According to GGA-PBEsol, Au substituting for Al in Pt3Al (space group P4/mbm) (1 in 8) has a substitution energy of 3.56 eV.

At the HSE06 hybrid DFT level, Sb substituting for Bi (site 1 of 2) in Ca2Bi2O7 (space group Imma) (1 in 8) (remark: doubtful: it includes the strain energy of another functional's geometry) shows a substitution energy of -2.61 eV.

At the GGA-PBEsol level, the (100) surface of CuHgSI (space group Pna21) (10.6 Å film) shows a surface energy of 0.17 J/m².

At the GGA-PBEsol level, PdTl2F6 (space group P-3m1) shows an elastic constant C13 of 18.51 GPa, an elastic constant C33 of 33.52 GPa, an elastic constant C44 of 6.86 GPa, a Poisson's ratio (Hill average) of 0.355, a longitudinal speed of sound in a polycrystal of 2.341 km/s and a transverse speed of sound in a polycrystal of 1.111 km/s.

According to r2SCAN meta-GGA, Sr at the Cs position in Cs2PdI2Cl4 (space group I4/mmm) (site fraction 1/8) has a lattice constant a of 8.097 Å, a lattice constant c of 8.930 Å, a mean distance from the doped site to its 18 nearest neighbours of 3.848 Å and a change in volume per atom of -2.893 %.

At the r2SCAN meta-GGA level, Mg4IrRhSn2 (space group P-6m2) shows a density of states within about 0.4 eV of the Fermi level of 0.378 states/eV per atom.

According to HSE12s, Ti at the Y position (site 2 of 2) in CaY2ZrO6 (space group R3) (site fraction 1/8) has a calculated gap between filled and empty levels of 3.588 eV, a net spin moment of the cell of 1 μB and a largest spin moment on one atom of 0.873 μB.

According to r2SCAN meta-GGA, ordered Ta0.25Nb0.75Pt2 (space group Immm) has a density of states within about 0.4 eV of the Fermi level of 0.407 states/eV per atom.

According to HSE06 hybrid DFT, the Cr3Pd2 (110) surface (space group I4/mmm) (t_film = 7.8 Å) has a calculated band gap of 0.00 eV.

At the r2SCAN meta-GGA level, the TaNbAsP (010) surface (space group Cm) (t_film = 6.7 Å) shows a mean distance to the nearest neighbour of 2.482 Å, a distance between the film's outermost nuclei of 5.549 Å and a shortest distance between two atoms of 2.387 Å.

At the r2SCAN meta-GGA level, Si at the Ga position in GaAl5As6 (space group P-4m2) (site fraction 1/4) shows a lattice constant a of 4.026 Å, a lattice constant c of 16.89 Å, a mean distance from the doped site to its 4 nearest neighbours of 2.398 Å and a change in volume per atom of -0.226 %.

According to HSE06 hybrid DFT, the RuNi2Cu (11-20) surface (space group R3m) (t_film = 7.7 Å) (remark: doubtful) has a net magnetic moment of 0.81 μB per atom.

According to DFT-LDA, the (110) surface of ScAuAgGa (space group F-43m) (6.9 Å film) (remark: doubtful: the cells may differ in a second way, such as a distortion that only some of them made, so their differences needn't come from the stated change) has a work function of 4.39 eV.

According to SevenNet-0 (machine-learned potential), diniobium carbide (space group P-3m1) has a volume of 14.3 Å³ per atom.

According to r2SCAN meta-GGA, the Ga2AlN2P (100) surface (space group Imm2) (t_film = 5.1 Å) has a surface energy of 1.25 J/m².

At the GGA-PBEsol level, Cu at the Pd position (next to 1 Te) in Pd13Te3 (space group Fd-3m) (site fraction 1/26) shows a density of states within about 0.4 eV of the Fermi level of 0.603 states/eV per atom.

At the GGA-PBEsol level, Ti3Mo2Co (space group P4/mmm) shows a volume of 14.4 Å³ per atom.

According to GGA-PBEsol, the (100) surface of Sc2Co2Si (space group Immm) (5.6 Å film) has a density of states within about 0.2 eV of the Fermi level of 0.911 states/eV per atom.

According to DSH, a neutral H interstitial in Sr3Bi2 (space group R-3c) (30-atom cell) has a calculated gap between filled and empty levels of 0.717 eV, a net spin moment of the cell of 1 μB and a largest spin moment on one atom of 0.327 μB.

According to HISS, Hf5Ru4Ni (space group P4/mmm) has a calculated band gap of 0.00 eV.

At the PBEsol+DMFT level, CoPtSi (space group F-43m) shows a largest lasting moment of a d shell in the paramagnet of 0.162 μB, a largest instantaneous moment of a d shell of 1.377 μB and a mass enhancement of the quasiparticles of 1.366.

At the r2SCAN meta-GGA level, a (110) slab of ZrTiCu (thickness of about 9 Å, with substitution of the outermost Cu by Ag) (remark: doubtful) shows a work function of 3.96 eV.

According to DFT-LDA, CoNi2 (space group Immm) has a calculated band gap of 0.00 eV.

At the PET-OMat-S (machine-learned potential) level, ordered RuGe0.25Si0.75 (space group P4/mmm) shows a bulk modulus of 238 GPa.

At the r2SCAN meta-GGA level, LaYSi2 (space group Amm2) shows a calculated band gap of 0.00 eV.

According to r2SCAN meta-GGA, the Li2EuGeS4 (100) surface (space group I-42m) (t_film = 16.2 Å) has a net magnetic moment of 0.88 μB per atom.

At the GGA-PBEsol level, TaMo5Mn2Ru4 (space group I4mm) shows an elastic Debye temperature of 365.1 K.

At the GGA-PBEsol level, a (100) slab of FeNi4 (thickness ≈ 7 Å, indexed as {211} in the underlying cubic cell, Pt substituted for the outermost Ni) shows a density of states within about 0.2 eV of the Fermi level of 1.391 states/eV per atom, a spin polarisation near the Fermi level of -54.87 % and a largest spin moment on one atom of 2.749 μB.

At the GGA-PBEsol level, GdSbO4 (space group P2/c) shows a formation energy of -2.40 eV per atom.

According to r2SCAN meta-GGA, Sn at the Ga position in Sc3RuGa2Al3 (space group P31m) (site fraction 1/6) has a lattice constant a of 6.677 Å, a lattice constant c of 4.169 Å, a mean distance from the doped site to its 9 nearest neighbours of 2.872 Å and a change in volume per atom of 1.783 %.

According to HSE06 hybrid DFT, a neutral Ga vacancy (site 7 of 7) in Ga7AlAs2Sb6 (space group Pm) (32-atom cell, from the pure elements) (remark: doubtful: it includes the strain energy of another functional's geometry) has a formation energy of 2.93 eV.

At the HISS level, As at the Ge position in BaMgAgGe2 (space group I-4m2) (site fraction 1/10) shows a density of states within about 0.4 eV of the Fermi level of 0.205 states/eV per atom.